First-principles data

DFT (r2SCAN) run on missing O atom near the interface of amorphous HfO2 with amorphous In3GaZn2O8, 5.5 Å from interface 2 in a-In3GaZn2O8, coordinated by 1 Ga, 1 In and 1 Zn (remark: one site in one model; one charge is only metastable; the glass itself may hold the carrier; a nearby site is lower; a lower state of another sort isn't counted; not converged with the cell's size; a lower structure may be missing; the same calculation in HSE06 missed its lab check) finished: Fermi level above the amorphous In3GaZn2O8 VBM at which charge states +2 and +1 have equal formation energy = 1.85 eV, Fermi level above the amorphous In3GaZn2O8 VBM at which charge states +2 and 0 have equal formation energy = 1.63 eV
TASK run on extra H atom at an interstitial site near the amorphous Al2O3/amorphous In3GaZn2O8 interface, site in a-In3GaZn2O8 at 5.3 Å from interface no. 1, bound to 1 O in the +1 state and to 1 In plus 1 Zn in the -1 state (remark: one site in one model; one charge is only metastable; the same calculation in HSE06 missed its lab check) finished: Fermi level above the amorphous In3GaZn2O8 VBM at which charge states +1 and -1 have equal formation energy = 2.65 eV